Task: estimate the SevenNet-0 (machine-learned potential) result for TlInZr2O6 in Amm2.
Answer: E_f -2.33 eV/atom

Task: estimate the PET-MAD-S 1.6 (machine-learned potential) result for Ca2Pb3Ge3 in P-4m2.
Answer: cell volume per atom 25.0 Å3/atom

Task: estimate the r2SCAN meta-GGA result for LaThW2B8 in Amm2 (-1.5% biaxial strain in the (001) plane).
Answer: longest B–X distance (X = first-shell neighbor) 1.927 Å and out-of-plane strain ε_⊥ for the (001) orientation 0.745 %

Task: estimate the DFT (PBEsol) result for CaAl2SnO6 in R32.
Answer: E_f -2.56 eV/atom

Q: What does DFT (PBE) give for Y6AlN7 in C2/m?
A: The bulk modulus is 158 GPa.

Task: estimate the DFT (PBE) result for ScAlN2 in P4/mmm (-1% biaxial strain in the (110) plane) (remark: without LO-TO splitting).
Answer: highest-frequency Γ mode without LO–TO splitting 638 cm^-1

Q: What does LAK give for B20 cobalt monogermanide?
A: The cell volume per atom is 12.4 Å3/atom.

Q: What does r2SCAN meta-GGA give for wurtzite cadmium selenide?
A: The minimum optical phonon frequency ω_min at the Γ point (imaginary modes negative) is 33.93 cm^-1.